First-principles data

crystal; symmetry; system; method; remark; result
alpha-cristobalite SiO₂ (101) surface carrying 4.9 × 10¹⁴ single silanols/cm²; -; "band of the symmetric Si-N stretch of N bonded to two C and Si (mixed with the Si-C stretch of CH3 bonded to Si; symmetric N-C stretch of CH3 bonded to N; one mode per cell) at the reacting site after the step O-H* + SiMe2(NMe2)2 → O-SiMe(NMe2)2* + CH4, supercell cross-section 1.6 nm²"; rev-vdW-DF2; "not checked against measurements; the product may have lower forms; less sure, as it couples to atoms that were held"; out-of-plane IR intensity per cell 0.0 km/mol
tetragonal MoSi₂(110)/graphene-bilayer coincidence interface with Al replacing Mo; -; area per solute 0.71 nm², commensurate at 4:13 surface cells, twist angle of 13.9°, in-plane strains of 2.1% and 1.8% in the graphene; r²SCAN+rVV10; "not checked against measurements; an idealized interface, with no sites tried inside the graphene"; fracture-surface segregation energy of a substitutional solute relative to bulk MoSi₂, solute on the MoSi₂ side (negative if bound) -3.23 eV
beta-Si3N4; P63/m; Mg on Si's site next to Ti on Si's site, charge -1, C1 symmetry, local vibrational mode: the 2nd highest of 4, mostly of atoms other than the defect's Mg; r2SCAN; may lie within the host's longitudinal optical band; vibrational frequency in the harmonic approximation 1143 cm^-1
monoclinic gallium(III) oxide; -; zinc–fluorine defect pair (Zn(Ga)–F(O)), charge 0, on the O site with 3 Ga at 1.84 to 1.94 Å and the Ga site with 4 O at 1.84 to 1.87 Å, atom: Zn with 3 O at 1.87 to 1.90 Å and 1 F at 2.09 Å, part of the defect; HSE06 ΔSCF on r²SCAN geometries; such values missed their lab check, which had only other elements; Zn 2p XPS chemical shift vs. Zn on the Ga site (q = -1) 1.01 eV
a-InGaZnO (In:Ga:Zn = 3:2:1); -; "In atom (with a share of the trapped electrons; neighbours O at 2.13, 2.19 and 2.25 Å; nearest metal In at 2.90 Å; 4.35 Å from the defect) at interstitial H (charge -1; as a hydroxyl; nearest metals In at 2.6 Å, Zn at 2.6 Å, In at 2.7 Å, Ga at 2.8 Å and Ga at 3.0 Å)"; LAK ΔSCF on r²SCAN geometries; "not checked against measurements; a learned potential made the glass; it may ionize in a larger cell; metals trap two of the electrons, and in HSE06 such forms are almost never as stable as charge +1; without the cell's charged background, about 0.2 eV higher per unit of positive charge"; In 3d XPS binding energy shift vs. the mean over In atoms in the defect-free film -0.47 eV
reaction Ni(acac)2* → Ni(acac)* + acac* on Ni/Si-terminated NiSi(111) precovered with 2.6 N(CH3)2 per nm²; -; 1.54 nm² cell, acac: acetylacetonate; harmonic transition-state theory on optB88-vdW//rev-vdW-DF2; "the same calculation in rev-vdW-DF2 missed its lab check on clean surfaces' barriers; the layer rearranges into a higher form than its reference, and a lower one may exist; an adsorbed state may be short-lived; a lower path may have been missed; may be too fast, as any rise to the separated fragments isn't counted; DFT didn't follow the whole path"; "200 °C forward rate constant, log10(k/s⁻¹) 13.0; 300 °C forward rate constant, log10(k/s⁻¹) 13.1; 400 °C forward rate constant, log10(k/s⁻¹) 13.1"
α-Al2O3; R-3c; Mg on Al's site next to interstitial Cu, in its lowest form at each charge; r2SCAN; not checked against measurements; "donor level (0/+1) above E_v 2.59 eV; pressure coefficient of ε(+1/0) − E_V -1 meV/GPa; pressure coefficient of the (+1/0) transition level relative to the conduction band, as depth below the CBM 51 meV/GPa"
germanium (space group Fd-3m) substitutionally doped with beryllium to 6.8×10²⁰ atoms/cm³ (1.56 atomic percent); -; periodic neutral impurities, r2SCAN lattice of the undoped host, spin-orbit coupling neglected, conduction band minimum taken at the L point; HSE06 on r²SCAN geometries; not checked against measurements; "dopant-induced shift of the lowest CBM sublevel 0.057 eV; spectral weight of the lowest level of the split conduction band edge 83 %; doping-induced energy shift of the second level from the bottom of the split CB edge manifold 0.286 eV; spectral weight of the second-lowest sublevel of the split CBM 14 %"
4H-silicon carbide; P6₃mc; platinum interstitial, 4H polytype, charge state 0; r2SCAN; such values missed their lab check; "C 1s binding energy shift from the defect-free crystal in the initial-state approximation, for one atom 2.0 Å from the defect centre (lower value of 2 site types at this distance) -0.40 eV; initial-state ΔE_B(C 1s) w.r.t. perfect crystal (one atom at r = 2.0 Å from defect center, higher-valued of 2 site types at this r) 0.75 eV; initial-state chemical shift of the carbon 1s binding energy for one atom 2.2 Å from the centre of the defect, referenced to the perfect lattice 0.45 eV; initial-state chemical shift of the carbon 1s binding energy for one atom 2.9 Å from the centre of the defect, referenced to the perfect lattice 0.14 eV; C 1s binding energy shift from the defect-free crystal in the initial-state approximation, for one atom 3.1 Å from the defect centre (lower value of 2 site types at this distance) -0.15 eV; initial-state ΔE_B(C 1s) w.r.t. perfect crystal (one atom at r = 3.1 Å from defect center, higher-valued of 2 site types at this r) 0.26 eV"
pristine bixbyite-type In₂O₃(111); -; "F atom (in F5W; bonded to W, and to In of the surface; one of 2 alike) of reacted WF6 (split into F5W (on In and O) and F (on In)), θ = 0.56 nm⁻²"; r²SCAN ΔSCF on r²SCAN+rVV10 geometries; "its lab check passed, but had no case like this; other products may be lower"; F 1s core ionization energy (relative to the vacuum level of the surface with no adsorbate, calibrated using one experimental peak) 691.25 eV
reaction Zr(CH3O)(MeCp)2(CH3)* → Zr(CH3O)(MeCp)(CH3)* + (MeCp)* on Si-terminated ZrSi2(021) (axes c < a < b); -; -; rev-vdW-DF2; the saddle is mainly another motion than the bond's breaking; "d(Zr–C) at the transition state for the bond being cleaved 2.53 Å; magnitude of the TS imaginary frequency with the slab atoms held fixed 107 cm^-1; net Bader charge of the adsorbate at the transition state -0.41 e; ZPVE correction to the forward barrier height -0.07 eV"
bilayer of H-MoSTe (Te-Mo-S from the bottom) on H-MoSTe (S-Mo-Te from the bottom) midway between AbA BcB and AbA CaC stacking; -; sites labeled bottom to top, uppercase for anions and lowercase for cations; optB86b-vdW; "not checked against measurements; sensitive to the choice of valence shells"; "energy measured from that of the AbA BcB registry 14.82 meV per unit cell; van der Waals gap (distance between facing atomic planes) 3.722 Å"
molybdenum disulphide; -; primary S recoil, 2H polytype, 3-fold Mo-coordinated, 150-atom supercell at 0 K, r2SCAN+rVV10 lattice constants, recoil along [-1 0.04 0.96 0.42], 4° from the nearest bond direction, impact parameter 0.2 Å to the Mo atom 2.4 Å ahead, single trajectory at a 24.8 eV recoil; r²SCAN molecular dynamics; -; "displacement of the primary knock-on atom from its lattice site at 39.93 fs 0.76 Å; displacement of the primary knock-on atom from its lattice site at 58.81 fs 1.73 Å; displacement of the primary knock-on atom from its lattice site at 87.36 fs 2.69 Å; displacement of the primary knock-on atom from its lattice site at 132.12 fs 3.15 Å; displacement of the primary knock-on atom from its lattice site at 196.41 fs 4.51 Å; displacement of the primary knock-on atom from its lattice site at 298.23 fs 4.75 Å"
reaction Hf(CH3)2Cp2* → Hf(CH3)2(Cp)* + (Cp)* on Hf/N-terminated HfN(100); -; -; optB88-vdW//rev-vdW-DF2; "the same calculation in rev-vdW-DF2 missed its lab check; the saddle is mainly another motion than the bond's breaking"; transition-state level on the energy profile, with the gas-phase reactant as zero -0.33 eV
a-InGaZnO (In:Ga:Zn = 4:2:3); -; hydroxyl's O at interstitial H (charge +1); HSE06 ΔSCF on r²SCAN geometries; "a learned potential made the glass; some sites aren't minima in HSE06; some sites include a lasting rearrangement of the glass"; 1-standard-deviation spread of the O 1s XPS chemical shift over 24 sites 0.36 eV
Cu diffusion along the coincidence interface of Rh(111) with Si-terminated 3C-SiC(111); -; matched at 4:3 surface cells, rotated by 30°, SiC strained by 0.7% and 0.7%; PBEsol; "the same calculation in r2SCAN missed its lab check; an idealized interface; may depend on the cell's width"; "E_m of the Cu interstitial/interstitialcy along [1̄01] 0.74 eV; E_m of the Cu interstitial/interstitialcy along [12̄1] 0.74 eV"
protolysis reaction PtF₆(g) + CH₃C(O)OH(g) → Pt(CH₃C(O)O)F₅(g) + HF(g); -; -; transition-state theory with Eckart tunneling on ωB97M-V//ωB97X-D3(BJ); "this method missed its lab check on rates; overstated, as the saddle lies below the reactants; strong spin-orbit coupling is left out"; "log10 of the fraction of collisions leading to reaction at 100 °C (high-pressure limit) -0.5; log10 of the fraction of collisions leading to reaction at 200 °C (high-pressure limit) -1.0; log10 of the fraction of collisions leading to reaction at 300 °C (high-pressure limit) -1.3; log10 of the fraction of collisions leading to reaction at 400 °C (high-pressure limit) -1.6"
MgAl₂O₄ with an amorphous structure; -; one He atom; r²SCAN on r²SCAN+rVV10 geometries; "not checked against measurements; a learned potential made the glass"; solution energy E_sol at the lowest-energy site (gas-phase reference, negative = bound, median over 5 simulation cells) 0.23 eV
H_i in a-In-Sn-Zn-O (In:Sn:Zn = 4:1:1); -; model 4 (150 atoms/cell); HSE06 (relaxed in HSE06) + transition-state theory with r²SCAN prefactors; "a learned potential made the glass; the activation energy is too high, to judge by measurements on In-Ga-Zn oxides"; "diffusion activation energy of the defect (charge state +1, 100–400 °C) 1.19 eV; log10 of the diffusion pre-exponential factor D_0 in cm²/s, charge state +1, 100 to 400 °C -1.2"
polar orthorhombic (Pca21) ZrO2 with Y on 3.12% of the cation sites, Gd on 3.12% of the cation sites and compensating vacancies on 1.56% of the O sites; -; stress-free, one quasi-random Zr30YGdO63 cell, single domain, axis 1 the long one and 3 along the polarization as counted from fluorite; r2SCAN; not checked against measurements; "piezoelectric stress constant e33 -1.38 C/m²; piezoelectric stress constant e31 -1.58 C/m²; piezoelectric stress constant e32 -1.80 C/m²; piezoelectric stress constant e15 -0.24 C/m²; piezoelectric stress constant e24 0.69 C/m²"
substitutional Ir at the Ni site 4.3 Å below the Al-terminated NiAl(100) surface; -; -; rev-vdW-DF2; "this method missed its lab check on pure metals; the clean slab may be magnetic"; E_f(Ir_Ni) vs. solid Ir and FM bulk Ni -0.41 eV
P21/c Hf₀.₅Zr₀.₅O₂; -; lattice-matched to the polar phase's (101) plane under +3% biaxial strain, own minimum-energy orientation, cation disorder from a single Hf₁₆Zr₁₆O₆₄ SQS; HSE06 on r²SCAN+rVV10 geometries; not checked against measurements; "highest occupied level relative to that of the polar Pca2_1 film, aligned at the anions -0.24 eV; ΔE_C relative to the polar Pca21 film (aligned at the anions) 0.00 eV"
CoSi₂(111) with Si–Co–Si trilayer termination and 12.8 Br atoms nm⁻² adsorbed on the initially clean surface; -; reaction HBr(g) → Br(surface) + 1/2 H2(g), 1.10 nm^2 surface supercell; RPBE//r²SCAN+rVV10; "not checked against measurements; a rebuilt layer, which a real surface needn't reach"; ΔE_r averaged over coverage from 0 to this value -0.45 eV
gallium nitride; -; rhenium-for-gallium substitution, charge +1, spin 1/2, about Cs symmetry, nucleus: Ga with 4 N at 1.93 to 1.98 Å, 3.28 Å from the atom with the most spin, mean of 2 alike; HSE06; -; "C_Q(⁶⁹Ga) 11.6 MHz; asymmetry parameter η 0.24; N↑ − N↓ in the atom's Voronoi cell 0.007 electrons; integrated s spin density inside the atomic PAW sphere 0.003 electrons; integrated p spin density inside the atomic PAW sphere 0.005 electrons"
unsupported (101) nanosheet comprising 8 cationic layers of orthorhombic Pca21-Hf₀.₅Zr₀.₅O₂; -; P along c, Hf and Zr ordered on alternate planes, 1×2 in-plane supercell, transfer of 1 O²⁻ per 74 Å² from the negative side to the positive side; one-shot HSE06 on r²SCAN+rVV10 orbitals and geometries; "not checked against measurements; the bare film is only metastable"; "formation energy per surface charge pair, referenced to the bare film (negative values are favorable) -1.086 eV; change in ionization potential relative to the bare film (from the bulk VBM, averaged over both surfaces) 0.08 eV"
a-InGaZnO (In:Ga:Zn = 2:3:1); -; "O atom (bonded to 2 In and 2 Ga; 3.18 Å from the defect) at an O vacancy (charge 0; the missing O was bonded to 2 In and 2 Ga; nearest metals In at 1.9 Å, Ga at 1.9 Å, Ga at 2.4 Å, In at 2.4 Å and In at 3.6 Å)"; HSE06 on r²SCAN geometries; "such values missed their lab check; a learned potential made the glass; the sign means little, as η is near 1"; ¹⁷O quadrupole coupling constant (C_Q) 2.60 MHz
ditungsten carbide; P3̄1m; Cl bound to the C vacancy, most stable C vacancy site, Cl with 6 W and 7 C neighbors; PBEsol on rescaled r²SCAN geometries; "not checked against measurements; includes the vacancy's move to another kind of site"; "E_b of interstitial Cl to the vacancy (no ZPE, E_b > 0 for attraction) 0.80 eV; vacancy trap binding energy for the chlorine interstitial (attraction positive, r2SCAN ZPVE included) 0.80 eV"
diffusion of the pair of substitutional P and a vacancy on Si sites along the coincidence interface of tetragonal WSi2(110) with Ti-terminated TiN(111); -; 4:9 surface unit cells, twist angle 0.2°, in-plane strain in TiN of 1.2% and 0.4%; r2SCAN; "this method missed its lab check; an idealized interface"; segregation energy of the defect from the WSi₂ lattice interior (negative = trapped at the boundary) -1.26 eV
adatom of vanadium on free-standing monolayer 2H-WS2; -; -; r²SCAN+rVV10; such values missed their lab check; "double donor level (+1/+2) above E_v -0.38 eV; double donor level (+1/+2) below E_c 2.36 eV; charge-state transition energy E(+2/+1) on the absolute vacuum scale -6.34 eV; donor level (0/+1) above E_v 0.98 eV; donor level (0/+1) below E_c 0.99 eV; charge-state transition energy E(+1/0) on the absolute vacuum scale -4.97 eV"
a-InGaZnO (In:Ga:Zn = 2:1:1); -; "O atom (bonded to 3 In and 1 Zn; 3.95 Å from the defect) at an O vacancy (charge 0; the missing O was bonded to 3 In and 1 Zn; nearest metals In at 1.8 Å, Zn at 2.1 Å, In at 2.3 Å, In at 2.3 Å and Ga at 3.3 Å)"; LAK on r²SCAN geometries; "such values missed their lab check; a learned potential made the glass"; ¹⁷O quadrupole coupling constant (C_Q) -2.82 MHz
aqueous cleavage of the Si-C bond of SiF3-CH=CH2 (a cluster model of a low-k film, as made or after a plasma) by acid hydrolysis with H3O⁺; -; plus 3 explicit H2O, etchant conc. 1 M, proceeding associatively; LC-ωPBE-D3(BJ)/SMD//B3LYP-D4; "this method missed its lab check; probably too high, as the hydronium must stay beside the bond"; "ΔG(separated reactants → reactant complex) at 25 °C 39.2 kJ mol⁻¹; G(adduct intermediate) − G(separated reactants) at 25 °C 59.0 kJ mol⁻¹; Gibbs energy of the second transition state relative to the separated reactants (Si-O forms, Si-C breaks and 2 H transfers, 25 °C) 146.9 kJ/mol; ΔG(separated reactants → product complex) at 25 °C -30.9 kJ mol⁻¹"
amorphous In-Zn-O with In:Zn = 2:1; -; "O atom (bonded to 4 In; 3.50 Å from the defect) at interstitial H (charge -1; as H on metal; nearest metals Zn at 1.7 Å, In at 1.9 Å, Zn at 2.8 Å, Zn at 3.0 Å and Zn at 3.4 Å)"; HSE06 on r²SCAN geometries; "such values missed their lab check; a learned potential made the glass; usually not the lowest form at this charge; includes a lasting rearrangement of the glass"; ¹⁷O quadrupole coupling constant (C_Q) -2.73 MHz